Computed values

ZrSnPt3Se10 (space group P3m1) | HSE06+D3(BJ) | calculated band-gap energy: 0.0 eV
cesium tetrafluoroaurate (space group P4/mmm) | HSE03 | calculated band-gap energy: 0.0 eV
CaLa$_2$SnO$_6$ (space group R$\bar{3}$) | HSE06 | calculated band-gap energy: 5.8 eV
SrZnGe2O6 (space group R-3) | r2SCAN+D3(BJ)-ATM | calculated band-gap energy: 3.6 eV
Ge$_2$H$_6$O$_2$Se (space group Cmcm), at the lattice parameters of Ge$_2$H$_6$O$_2$S | HSE03 | calculated band-gap energy: 3.6 eV
scheelite-type yttrium orthovanadate, ε$_{biax}$ = +2.4% in the (100) plane, all other strains zero | HSE06 | calculated band-gap energy: 4.4 eV [observed: unstrained YVO4 (I41/amd): band gap 3.5 eV (host of activated phosphor)]
La$_2$Ag$_3$Al (space group Fmmm) | r2SCAN+rVV10 | calculated band-gap energy: 0.0 eV
TeSe (space group P1), +1% uniaxial strain along [100] | rev-vdW-DF2 (remark: doubtful: it relaxed to a cell whose proportions differ from the given one's by over 8%) | calculated band-gap energy: 0.2 eV [observed: unstrained Se0.5Te0.5 (alloy, P3121): optical gap 0.75 eV (approximate, nominal composition, optical absorption)]
bilayer strontium ruthenate (space group I4/mmm), +2% equibiaxial strain in (110) | HSE06 | calculated band-gap energy: 0.0 eV
Ti$_3$SeTe$_5$ (space group P3m1), shear strain of +3% between the [1$\bar{1}$00] and [11$\bar{2}$0] directions | rev-vdW-DF2 | calculated band-gap energy: 0.0 eV
GaLuO3 (space group Cmcm) | HSE06 | calculated band-gap energy: 5.2 eV
MoRh$_6$Ga (space group P4/mmm) | HSE06 | calculated band-gap energy: 0.0 eV